Simulation summary

rev-vdW-DF2 run on substitutional Hf replacing one Si atom at a depth of 5.4 Å beneath the Si-terminated C49-TiSi2(021) surface, cell axes ordered a < c < b (remark: the real surface would probably be partly covered by its own adatoms) finished: vertical position of Hf above the clean surface's outermost atoms = -5.67 Å, shift of Hf from its lattice site = 0.67 Å, Hf–Si nearest-neighbour distance = 2.70 Å, Hf–Ti nearest-neighbour distance = 2.71 Å, partial charge on Hf from Bader analysis = 0.78 e, largest atomic displacement in the host lattice = 0.30 Å